According to r2SCAN-D4//ωB97X-D3(BJ), the gas-phase dissociation SeH(OtBu) → Se(OtBu) + H (remark: not checked against measurements) has a bond dissociation energy D_0 of 2.85 eV.
According to ωB97M-V//ωB97X-D3(BJ), the gas-phase dissociation OMCTS → C7H21O4Si4 (SMILES C[Si]1O[Si](C)(C)O[Si](C)(C)O[Si](C)(C)O1) + CH3 (parent molecule: octamethylcyclotetrasiloxane) (remark: not checked against measurements) has a bond dissociation energy D_0 of 4.20 eV.
At the ωB97M-V//ωB97X-D3(BJ) level, the gas-phase dissociation AlBr3(OMe2) → AlBr2(OMe2) + Br (remark: not checked against measurements) shows a bond dissociation energy D_0 of 4.58 eV.
According to CCSD(T)//ωB97X-D3(BJ), the loss of CH3 from CH3CF3 to give CF3 in the gas phase (parent molecule: 1,1,1-trifluoroethane) (remark: not checked against measurements) has a bond dissociation energy D_0 of 4.38 eV.
According to r2SCAN-D4//ωB97X-D3(BJ), the gas-phase dissociation Al(OiPr)2 → Al(OiPr) + OiPr (remark: not checked against measurements) has a bond dissociation energy D_0 of 2.89 eV.
According to ωB97M-V//ωB97X-D3(BJ), the gas-phase dissociation MoMeCl3 → MoMeCl2 + Cl (remark: not checked against measurements) has a bond dissociation energy D_0 of 3.69 eV.
According to CCSD(T)//ωB97X-D3(BJ), the loss of NH2 from Ru(NH2)2 to give Ru(NH2) in the gas phase (remark: not checked against measurements; a ground state's spin is unsure) has a bond dissociation energy D_0 of 3.23 eV.
According to r2SCAN-D4//ωB97X-D3(BJ), the loss of OH from CoCl(OH) to give CoCl in the gas phase (remark: not checked against measurements) has a bond dissociation energy D_0 of 4.17 eV.
According to r2SCAN-D4//ωB97X-D3(BJ), the loss of H2O from SiH2(OH2) to give SiH2 in the gas phase (remark: not checked against measurements) has a bond dissociation energy D_0 of 0.68 eV.
According to r2SCAN-D4//ωB97X-D3(BJ), the gas-phase dissociation HfF(NH2) → Hf(NH2) + F (remark: not checked against measurements; the spin-orbit correction may lower a closed shell slightly too much) has a bond dissociation energy D_0 of 6.93 eV.
According to B2GP-PLYP-D3(BJ)//ωB97X-D3(BJ), the gas-phase dissociation Si(OMe)3(OtBu) → Si(OMe)2(OtBu) + OCH3 (remark: not checked against measurements) has a bond dissociation energy D_0 of 5.33 eV.
According to ωB97M-V//ωB97X-D3(BJ), gas-phase AlHBr2 fragmenting into AlHBr and atomic bromine (remark: not checked against measurements) has a bond dissociation energy D_0 of 4.30 eV.
According to r2SCAN-D4//ωB97X-D3(BJ), the gas-phase dissociation MoCl3(NCMe)2 → MoCl3(NCMe) + MeCN (NCMe: acetonitrile) (remark: not checked against measurements) has a bond dissociation energy D_0 of 1.10 eV.
At the B2GP-PLYP-D3(BJ)//ωB97X-D3(BJ) level, the gas-phase dissociation 4-MeOC6H4NH2 → C6H6NO (SMILES Nc1ccc([O])cc1) + CH3 (parent molecule: 4-methoxyaniline) (remark: not checked against measurements; spin-contaminated) shows a bond dissociation energy D_0 of 2.47 eV.
According to PBE0-D3(BJ)//ωB97X-D3(BJ), gas-phase WOCl4(OH2) fragmenting into WCl4(OH2) and atomic oxygen (remark: not checked against measurements) has a bond dissociation energy D_0 of 5.83 eV.
According to B2GP-PLYP-D3(BJ)//ωB97X-D3(BJ), gas-phase TeHBr fragmenting into TeH and atomic bromine (remark: not checked against measurements) has a bond dissociation energy D_0 of 1.99 eV.